We ran HISS on a Zn vacancy near the interface of amorphous Al2O3 on ZnO(11-20) (2.3 Å into the ZnO from interface 1) (remark: one site in one model; the same calculation in HSE06 missed its lab check) and found that its transition level above valence band of ZnO (+1/-1) is 1.74 eV and its transition level above valence band of ZnO (-1/-2) is 1.70 eV.